## L21 Co2FeGe(110) surface
RPBE results
remark: on (110), O next to Fe, H to Co
RPBE activation energy for H2O dissociation from the gas phase: 0.57 eV
ΔE‡(H2O* dissociation, RPBE): 0.76 eV
RPBE transition-state energy for H2O dissociation: 0.57 eV